Cs2SnS3 (C2/m) by r2SCAN+rVV10 => E(VB) − E(VB−1) 0.00 eV
monoclinic Ba3NiZn3 (C2/m, No. 12) by DFT (r2SCAN) => average QTAIM charge of Ba 1.02 e, average QTAIM charge of Ni -0.79 e, average QTAIM charge of Zn -0.76 e
orthorhombic La3Te4Br (Pnma, No. 62) by r2SCAN+rVV10 => CBM effective mass 0.48 m₀
Tl3Pb2SbS6 (C2/m) by r2SCAN+rVV10 => theoretical min. direct gap 0.51 eV, theoretical energy gap including spin-orbit interaction 0.18 eV